Calculated properties

## HfPd5In4 intermetallic [P4/mmm, tetragonal], (1 1 0) surface plane, 7.0 Å thick film
r2SCAN results
average nearest-neighbor distance: 2.763 angstrom
slab thickness between the outermost nuclei: 5.118 angstrom
separation of the closest pair of atoms: 2.694 angstrom

## calcium scandium copper selenide (CaScCuSe3) [P21/m, monoclinic], (0 1 0) surface plane, 7.7 Å thick film
r2SCAN results
ionization energy: 5.17 eV

## Ti3SiO8 [Cm], neutral Ti vacancy (4-fold site), 36-atom cell, from the pure elements
r2SCAN+D3(BJ) results
remark: doubtful: it includes the strain energy of another functional's geometry
formation energy E_f: 15.65 eV

## CsIBr [Cm, monoclinic]
WC results
remark: doubtful: it includes the strain energy of another functional's geometry
mixing enthalpy with respect to C2/m CsBr2 and C2/m CsI2: 6.514 meV per atom

## Ca2Ni2Zn intermetallic [Immm, orthorhombic], (1 0 0) surface plane, 8.2 Å thick film
LDA results
workfunction: 3.12 eV

## Y3Ag2Si4 [C2/m], neutral Ag vacancy, 27-atom cell, from the pure elements
PET-OMAD-S (machine-learned potential) results
formation energy E_f: 0.83 eV

## gallium aluminum phosphide (GaAlP2) [C2/m, monoclinic]
r2SCAN+D4 results
volume: 20.5 Å³ per atom

## lanthanum platinum germanide (LaPtGe3) [I4mm, tetragonal]
HSE06 results
D(E) averaged from about 0.4 eV below to about 0.4 eV above E_F: 0.226 states/eV per atom

## magnesium nickel hydride (MgNi2H3) [Cmce, orthorhombic], (1 1 0) surface plane, 9.9 Å thick film
r2SCAN+rVV10 results
workfunction: 4.07 eV

## Mn2IrGa intermetallic [P4/mmm, tetragonal]
BLYP results
remark: not the ground state
maximum local spin moment: 2.498 Bohr magnetons

## GeS2 [Fdd2, orthorhombic], substitutional C on the S site (site 1 of 3), substituted fraction x = 1/24
HSE06 results
substitution energy: 4.82 eV

## AgCuAl intermetallic [P21/m, monoclinic]
WC results
D(E) averaged from about 0.2 eV below to about 0.2 eV above E_F: 0.268 states/eV per atom

## sodium tantalum nitride (NaTaN2) [I-42d, tetragonal], (1 1 0) surface plane, 15.0 Å thick film
r2SCAN+D3(BJ)-ATM results
electron affinity χ: 2.65 eV

## Sc2TaV5Ru8 intermetallic [I4/mmm, tetragonal]
PBEsol results
bulk modulus B_0: 241 GPa

## copper indium antimonide (CuIn2Sb2) [P21/c, monoclinic], (0 0 1) surface plane, 8.4 Å thick film
HISS+SOC results
remark: doubtful
D(E) averaged from about 0.2 eV below to about 0.2 eV above E_F: 0.166 states/eV per atom

## vanadium boride (V3B2) [P4/mbm, tetragonal], (1 0 1) surface plane, 6.6 Å thick film
r2SCAN results
average nearest-neighbor distance: 2.030 angstrom
slab thickness between the outermost nuclei: 5.922 angstrom
separation of the closest pair of atoms: 1.746 angstrom